At the PBEsol level, Hf substituting for Sc in ScCo3B2 (space group P6/mmm) (1 in 6) shows a ΔE_sub of -0.34 eV.

According to PBEsol, P incorporated on the O sublattice (PO) (site 2 of 2) in LaScBi2O6 (space group R3, #146) (1 in 24) has a calculated largest gap near E_F of 1.639 eV and a calculated energy separation between the highest filled and lowest empty states of 0.299 eV.

At the HSE06 level, a (001) film of Ca4LaSe5 (about 15 Å thick ({100} on the underlying cubic axes), with Mg for the outermost Ca) shows a vacuum work function of 3.56 eV.

According to PBEsol, Nb8B4Sn2SeS (space group Imm2) (remark: doubtful: the average over energy may be far from the value at the Fermi level itself, and can even change the other way) has an electronic DOS in a window of about ±0.4 eV centered on the Fermi energy of 0.404 states/eV per atom.

According to optB88-vdW, the (0001) surface of Na2Li2PbSb2 (space group R-3m) (8.4 Å film) (remark: doubtful: it includes the strain energy of another functional's geometry) has a surface energy of 0.29 J m-2.

At the r2SCAN level, La2Ag3Zn4In (space group P-4m2, #115) shows an electronic DOS in a window of about ±0.4 eV centered on the Fermi energy of 0.651 states/eV per atom.

According to optB88-vdW, AsSe (space group Fm-3m) has an electronic DOS in a window of about ±0.4 eV centered on the Fermi energy of 0.615 states/eV per atom.

At the HISS level, Nb5Mn (space group P4/mmm) shows a calculated band-gap energy of 0.00 eV.

According to r2SCAN, Sc5Ag4Zn (space group P4/mmm, #123) has a cell length a of 3.404 Å, a cell length c of 16.96 Å, a ρ of 6.100 g/cm^3, a ⟨d_NN⟩ of 2.935 Å and a shortest interatomic distance of 2.898 Å.

At the r2SCAN level, a neutral Y-on-Zr antisite defect (YZr) in YZr2Cu9 (space group R-3m, #166) (36-atom cell, from the pure elements) shows a defect formation enthalpy ΔH_f of -0.02 eV.

At the HSE06 level, a (10-10) thin film of Y3Sb2Te (about 11 Å thick ({211} on the underlying cubic axes), with Lu for the outermost Y) shows an electronic DOS in a window of about ±0.2 eV centered on the Fermi energy of 0.500 states/eV per atom.

At the r2SCAN+D3(BJ)-ATM level, the (10-11) face of Ca4S3 (space group R-3m, #166) (10.2 Å film) shows a vacuum work function of 3.77 eV.